Calculated properties

Task: estimate the HISS result for near-interface O interstitial in the m-HfO₂(001)/a-SiO₂ stack (0.3 Å into the monoclinic HfO2 from interface 2, bonded to 2 O at charge +2, bonded to 2 Hf + 1 Si at charge -2) (remark: one site in one model; shallow levels aren't counted; the defect moves or rebonds away from this site; its depth differs with its charge).
Answer: thermodynamically stable charge state at E_F = E_VBM of monoclinic HfO₂ 2 e and q_stable (E_F at CBM of m-HfO₂) -2 e